Computed values

r²SCAN+rVV10 shifted to the HSE06 gap predicts that C24H18Cl2N2PdS2 in P-1 has a direct optical absorption coefficient α at λ = 589 nm of 23 per μm and a photovoltaic efficiency limit of a 0.5 μm film from direct optical transitions of 18.2 %.
r²SCAN+U shifted to the HSE06 gap predicts that WRhCr2O8 in Cmmm has a direct optical absorption coefficient α at λ = 589 nm of 15 per μm.
r²SCAN+rVV10 shifted to the HSE06 gap gives C2N3S3 in P21/c a direct optical absorption coefficient α at λ = 589 nm of 6.9 per μm.
r²SCAN shifted to the HSE06 gap gives Pa2LiKS5 in I4/mcm a direct optical absorption coefficient α at λ = 589 nm of 9.1 per μm.
r²SCAN shifted to the HSE06 gap predicts that PtPdAgF6 in P4_2nm has a direct optical absorption coefficient α at λ = 589 nm of 26 per μm.
r²SCAN shifted to the HSE06 gap predicts that KCr3S3 in P63/m has a direct optical absorption coefficient α at λ = 589 nm of 7.6 per μm.
r²SCAN+rVV10 shifted to the HSE06 gap gives Cu2ICl3 in Pm a direct optical absorption coefficient α at λ = 589 nm of 47 per μm.
r²SCAN+rVV10 shifted to the HSE06 gap predicts that PbSe in P63/mmc has a direct optical absorption coefficient α at λ = 589 nm of 8.7 per μm.
r²SCAN+U shifted to the HSE06 gap predicts that Sc2V3O8 in P-1 has a direct optical absorption coefficient α at λ = 589 nm of 9.6 per μm.
r²SCAN shifted to the HSE06 gap gives Ir3Ca2O8 in C2/m a direct optical absorption coefficient α at λ = 589 nm of 42 per μm.
r²SCAN+rVV10 shifted to the HSE06 gap gives C12H8O2 in P2_1/c a direct optical absorption coefficient α at λ = 589 nm of 49 per μm.
r²SCAN+rVV10 shifted to the HSE06 gap gives Sn2ZrSe4 in Pbam a direct optical absorption coefficient α at λ = 589 nm of 14 per μm.